DFT results

compound	space group	method	resistivity times mean free path along worst axis [×10⁻¹⁶ Ω m²]	spin polarisation of current [%]
V4Cu3CaO12	R-3	r2SCAN+U	361	100